{"compound": "α-cristobalite SiO2(101) with 4.9 single silanols per nm²", "system": "C atom (in a molecule with no bond to the surface; bonded to 2 H, O and C; one of 3 alike) of intact adsorbed (3-aminopropyl)triethoxysilane, coverage 0.61 per nm²", "method": "r2SCAN+rVV10", "bond length d(C-H) [Å]": 1.09, "bond length d(C-O) [Å]": 1.43, "internuclear distance of the carbon-carbon bond [Å]": 1.51, "height z (z = 0 at the top heavy atom of the adsorbate-free surface) [Å]": 5.5}
{"compound": "uncovered (111) face of CoSi₂ with a terminal silicon–cobalt–silicon trilayer", "system": "F atom (bonded to Si of the surface) of reacted SiF4 (split into F3Si (on Co) and F (on Si)), coverage 0.91 per nm²", "method": "r2SCAN ΔSCF on r2SCAN+rVV10 geometries", "remark": "not checked against measurements; other products may be lower", "F 1s CLS vs. Si-bonded F in gas-phase SiF₄ (WF of the adsorbate-free surface added) [eV]": -4.88, "initial-state F 1s chemical shift referenced to Si-bonded F in the free SiF₄ molecule, after adding the surface's pre-adsorption work function [eV]": -1.05, "final-state component ΔE_final of the F 1s shift from F bonded to Si in SiF₄ gas, after addition of the work function of the surface without adsorbate [eV]": -3.83}
{"compound": "clean (0001) surface of ruthenium", "system": "reaction Ru(tmm)(CO)3 → Ru(tmm)(CO)2* + CO* (Ru(tmm)(CO)3 = tricarbonyl(trimethylenemethane)ruthenium) at a full inhibitor layer of pentanenitrile (bound by BuCN → C5H8N* + ½ H2; 2.5 per nm²), 1.57 nm² cell", "method": "r2SCAN+rVV10", "remark": "not checked against measurements; the inhibitors move aside, over an unknown barrier", "reaction energy before product desorption, relative to the separated reactants [eV]": -1.03}
{"compound": "amorphous InGaZnO4 of low density (5.53 g/cm³)", "system": "Zn atom (bonded to 4 O at 1.95 to 2.01 Å), defect-free, quenched sample 6", "method": "r2SCAN", "remark": "such values missed their lab check; a learned potential made the glass", "⁶⁷Zn quadrupole coupling C_Q (eQV_zz/h) [MHz]": 14.4, "quadrupole asymmetry parameter η": 0.08}
{"compound": "bond scission step c-[C(CCH)CHCHCHCH]* → c-[C(C)CHCHCHCH]* + CH* on Mo(110)", "method": "optB88-vdW//rev-vdW-DF2", "remark": "the same calculation in rev-vdW-DF2 missed its lab check", "reaction barrier measured from the adsorbed reactant [eV]": 1.12}
{"compound": "polar orthorhombic ZrO₂ (space group Pca2₁)", "system": "clamped to the polar phase's (001) plane at -3% biaxial strain, in its own lowest orientation", "method": "LDA", "remark": "not checked against measurements", "smallest pseudocubic lattice constant [Å]": 4.866, "bpc (apc ≤ bpc ≤ cpc) [Å]": 5.057, "longest cell edge in the pseudocubic setting [Å]": 5.272}
{"compound": "fluorinated monoclinic HfO2(001), with 7.6 bridging F per nm²", "system": "recoil ejection of O from the surface, kick along the outward normal to the O atom, which has 3 O-Hf bonds to the surface and lies 1.71 Å below the highest atom, 1.06 nm² cell at 0 K, one trajectory after a recoil of 12.16 eV", "method": "r2SCAN molecular dynamics", "instantaneous restoring force experienced by O at time 4.51 fs [eV/Å]": 2.67, "instantaneous restoring force experienced by O at time 9.29 fs [eV/Å]": 4.03, "instantaneous restoring force experienced by O at time 13.69 fs [eV/Å]": 5.29, "instantaneous restoring force experienced by O at time 19.94 fs [eV/Å]": 2.74, "instantaneous restoring force experienced by O at time 27.4 fs [eV/Å]": 2.60, "instantaneous restoring force experienced by O at time 34.73 fs [eV/Å]": 2.17}
{"compound": "ion-pair production in the gas phase (e + LuOCl → LuCl⁺ + O⁻ + e)", "method": "PBE0-D3(BJ)//ωB97X-D3(BJ)", "remark": "not checked against measurements", "minimum energy thermochemically required for the reaction at 0 K [eV]": 11.14}
{"compound": "Si(100)-(2×1):F with F–Si–Si–F dimers", "system": "surface F atom (bonded to Al of the adsorbate; 0.7 Å below the adsorbate-free surface's top heavy atom) beside reacted AlCl3 (split into AlCl2F (with F from the slab, on F) and Cl (on Si)), coverage 0.85 per nm²", "method": "r2SCAN ΔSCF on r2SCAN+rVV10 geometries", "remark": "its lab check passed, but had no case like this; other products may be lower", "F 1s XPS peak position on a binding-energy scale zeroed at the adsorbate-free surface's vacuum level and calibrated with one measured line [eV]": 691.11}
{"compound": "rutile-type TiO₂ with 1 Ta on the Ti sublattice and 1 N on the O sublattice per 16-formula-unit cell", "system": "lowest arrangement found, stress-free, space group Cm", "method": "r2SCAN+rVV10", "remark": "not checked against measurements", "O contribution to the valence band maximum": 0.72, "N contribution to the valence band maximum": 0.18, "Ti contribution to the valence band maximum": 0.09, "Ti character of the CBM": 0.95, "O character of the CBM": 0.05}
{"compound": "Pd4 cluster on Co(0001)", "system": "lowest form found, unreacted with the surface", "method": "RPBE", "remark": "the same calculation in r2SCAN+rVV10 missed its lab check", "binding energy per atom relative to isolated adatoms (positive = bound) [eV]": 0.17, "energy required to detach a single atom from the cluster onto the bare surface as an isolated adatom [eV]": 0.16, "cluster binding energy per atom with respect to atoms in vacuum (> 0 if bound) [eV]": 3.01, "splitting energy into 2-atom + 2-atom adsorbed clusters [eV]": 0.28}
{"compound": "tetragonal P42/nmc HfO₂ with Y substituting 6.25% of the cation sites and charge-compensating vacancies on 1.56% of the O sites", "system": "stress-free, one quasi-random Hf30Y2O63 cell", "method": "HSE06 on r2SCAN+rVV10 geometries", "remark": "not checked against measurements", "theoretical energy band gap (counting any defect levels) [eV]": 6.10}
{"compound": "initially clean rutile TiO₂(110) with 7.8 O atoms per nm² each replaced by 2 F atoms", "system": "1.15 nm² cell", "method": "r2SCAN+rVV10", "remark": "a rebuilt layer, which a real surface needn't reach; from a provisional projection; sensitive to the slab's thickness", "pre-modification ⟨ICOHP(Ti–O)⟩ over unbroken backbonds of outward-displaced surface Ti coordinated by 4 added F [eV]": -6.06, "bond-averaged ICOHP after modification between a lifted surface Ti bound to 4 added F and the O neighbours to which it is still back-bonded [eV]": -5.72}
{"compound": "LaAu", "space_group": "Pnma", "system": "r2SCAN structure, axes b < c < a", "method": "PBEsol", "ρ₀λ product along a (constant mean free path approximation) [×10⁻¹⁶ Ω m²]": 23.9, "resistivity–mean free path product for transport along b, constant-λ approximation [×10⁻¹⁶ Ω m²]": 27.7, "ρλ along the c axis at constant λ [×10⁻¹⁶ Ω m²]": 22.1, "ρλ (constant λ, from direction-averaged σ) [×10⁻¹⁶ Ω m²]": 24.4}
{"compound": "cubic copper", "space_group": "Fm3̄m", "system": "W solute atom at the (100) surface, unreconstructed, with the step along [011], on the vicinal (9 -1 1) surface with terraces 11.4 Å wide, one W per 7.6 Å of step, with W attached to the step as an adatom", "method": "RPBE on rescaled PBEsol geometries", "remark": "relaxed with another moment than this method's", "local magnetic moment on W [μ_B]": 2.1}
{"compound": "N on O's site with added H near the interface of amorphous HfO2 on amorphous InGaZn4O7", "system": "0.5 Å into the amorphous InGaZn4O7 from interface 1", "method": "HSE06", "remark": "one site in one model; the passivant doesn't stay bonded at the defect; its depth differs with its charge; this method missed its lab check", "isotropic 14N hyperfine parameter at the most spin-polarized atom in charge state +3 [MHz]": 37.0}
{"compound": "4H-SiC(0001̄) slab with the remaining surface sites capped by H atoms", "system": "reaction H(g) + SiH3* → SiH2* + H2(g) (abstraction by a radical) at a surface C atom, a neighbouring C bears H, 0.98 nm² cell", "method": "HSE06-D3(BJ)//r2SCAN+rVV10", "remark": "its k-points omit Γ, so the gap may be too wide; the saddle may be that of another motion", "theoretical E_LUMO − E_HOMO of the thin slab in the TS configuration (surface states counted) [eV]": 3.00}
{"compound": "Pca21-phase ZrO₂ with tin on 3.12% of its cation sites and charge-uncompensated vacancies on 1.56% of its O sites", "system": "stress-free, one quasi-random Zr31SnO63 cell, uniform polarization reversal through the tetragonal structure", "method": "r2SCAN", "remark": "the same calculation in r2SCAN+rVV10 missed its lab check; real films switch at far lower fields", "intrinsic coercive field from the maximum slope of the switching path, forward [MV/cm]": 8.1, "intrinsic coercive field from max. dE/dP along the path, backward switching [MV/cm]": 4.1}
{"compound": "cubic indium antimonide", "space_group": "F4̄3m", "system": "B_In at the ISF on the (111) plane, charge 0", "method": "PBEsol on rescaled r2SCAN geometries (VASP)", "remark": "not checked against measurements; the reference site may not be converged", "segregation energy at the site closest to the fault plane (negative = bound) [eV]": 0.031, "E_seg at the most stable site near the fault, negative for binding [eV]": 0.001}
{"compound": "P substituting for one Si atom at a depth of 5.6 Å in Si-terminated ZrSi₂(021)", "system": "axes c < a < b", "method": "RPBE on rescaled rev-vdW-DF2 geometries", "remark": "the same calculation in rev-vdW-DF2 missed its lab check on pure metals", "substitution energy E_sub with PH₃ gas minus 3/2 H₂ as the P reservoir and solid Si as the Si reservoir [eV]": -0.17}
{"compound": "clean (111) surface of iridium", "system": "reaction aniline → NHPh* + H* (by N-H scission), 1.02 nm² cell", "method": "optB88-vdW//r2SCAN+rVV10", "remark": "not checked against measurements", "reaction energy before product desorption, relative to the separated reactants [eV]": -1.57}
{"compound": "XeF2 adsorbed on Si0.5Ge0.5(100)-(2×1), with one H on each dimer atom", "system": "coverage 0.82 per nm², reacted: split into Xe (unbound), F (on Si) and F (on Ge), 2 Xe-F bonds opened", "method": "HSE06-D3//r2SCAN+rVV10", "remark": "not checked against measurements; one random arrangement of the alloy; other products may be lower", "reactive adsorption energy relative to the gas-phase molecule (negative = exothermic) [eV]": -5.94}
{"compound": "pair of neutral Al and K atoms in vacuum", "system": "lowest electronic state found", "method": "scalar-relativistic r2SCAN", "energy of the next electron configuration found above the lowest at 0.125 Å separation [eV]": 0.02, "energy of the next electron configuration found above the lowest at 0.15 Å separation [eV]": 0.11, "energy of the next electron configuration found above the lowest at 0.45 Å separation [eV]": 0.08, "energy of the next electron configuration found above the lowest at 0.5 Å separation [eV]": 0.71, "energy of the next electron configuration found above the lowest at 0.6 Å separation [eV]": 0.87, "energy of the next electron configuration found above the lowest at 0.7 Å separation [eV]": 0.74}
{"compound": "reaction Rh(CH2CHCHCH2)Cp(g) + 1/2 CH3OH(g) → Rh(s) + CH2CHCHCH2(g) + 1/2 HCHO(g) + 5/2 C2H2(g) + 1/2 H2(g)", "method": "r2SCAN+rVV10//rev-vdW-DF2", "remark": "this method missed its lab check, putting depositions too far uphill", "ΔE_elec of reaction [eV]": 6.17, "Gibbs free energy of reaction at 200 °C and 1 bar partial pressure of each gas [eV]": 3.39, "Gibbs free energy of reaction at 300 °C and 1 bar partial pressure of each gas [eV]": 2.89, "Gibbs free energy of reaction at 400 °C and 1 bar partial pressure of each gas [eV]": 2.39}